Computed values

Task: estimate the r²SCAN result for cubic SnZrRu₂ (space group Fm-3m).
Answer: average phonon frequency ⟨ω⟩ 176 cm⁻¹, θD (from mean phonon frequency) 338 K, largest frequency gap in the phonon band structure 0 cm⁻¹, phonon zero-point energy EZP 32.8 meV per atom and constant-volume specific heat (Cv, 298 K) 0.227 kJ/(kg K)